DFT results

## unsupported (110) thin film of fluorite-structured CeO2 (Fm-3m) with 8 cation layers, O adatoms bound as peroxide, 2 per 42 Å² on each surface
r²SCAN+rVV10 results
remark: not checked against measurements
cation layer 1–2 spacing (surface layer = 1, avg. of both sides): 1.822 angstrom
cation layer 2–3 spacing (surface layer = 1, avg. of both sides): 1.963 angstrom
cation layer 3–4 spacing (surface layer = 1, avg. of both sides): 1.904 angstrom
cation layer 4–5 spacing (surface layer = 1, avg. of both sides): 1.930 angstrom

## ZnO, Na dopant on a Zn site
r²SCAN results
number of unpaired electrons in the 0 charge state: 1
number of unpaired electrons in the -1 charge state: 0.0